* BeCd4Se2Te3 [Cm]: GGA-PBEsol electron effective mass m* 0.08 m_e
* F4LiMgTl [I4mm]: GGA-PBEsol electron effective mass m* 0.57 m_e
* ordered CsPbI2.5Br0.5 [Amm2]: GGA-PBEsol electron effective mass m* 0.17 m_e
* ordered In0.2Ga0.8Sb0.4P0.6 [Cm]: GGA-PBEsol electron effective mass m* 0.05 m_e
* B2InLuO6 [R-3]: GGA-PBEsol electron effective mass m* 0.55 m_e
* CaIn2Mg2N4 [Cm]: GGA-PBEsol electron effective mass m* 0.13 m_e
* CdGeLi2Se4 [I-42m]: PBEsol+D3 electron effective mass m* 0.39 m_e
* BaNbO7SrTa [P1]: GGA-PBEsol (remark: doubtful: it relaxed to a cell whose proportions differ from the given one's by over 8%) electron effective mass m* 2.06 m_e